{"compound": "the gas-phase silylation Ta(N(CH3)2)5 + Si2H6 → Ta(N(CH3)2)4(SiH3) + SiH3N(CH3)2", "method": "ωB97X-D3(BJ)", "r(Ta–Si) for the bond formed in the first product [Å]": 2.64, "Ta-Si Mayer BO (bond formed, product 1)": 0.95, "first product's Hirshfeld charge on tantalum [e]": 0.61, "newly formed Si–N bond distance in product 2 [Å]": 1.72, "Mayer bond order of the new Si-N bond in the second product": 1.11, "Hirshfeld (stockholder) charge on the second product's Si atom [e]": 0.34}